First-principles data

| formula | space group | functional | result |
|---|---|---|---|
| monoclinic Zr$_{2}$W$_{4}$Al$_{3}$C$_{3}$ (zirconium tungsten aluminum carbide) | C2/c | DFT (r2SCAN) | resistivity–mean free path product along the worst axis 37.6 ×10⁻¹⁶ Ω m² |
| orthorhombic V$_{2}$MoSi (vanadium molybdenum silicide) | Ama2 | DFT (r2SCAN) | single-crystal elastic constant C11 424 GPa; single-crystal elastic constant C12 132 GPa; single-crystal elastic constant C13 131 GPa; single-crystal elastic constant C22 393 GPa; single-crystal elastic constant C23 160 GPa; single-crystal elastic constant C33 393 GPa |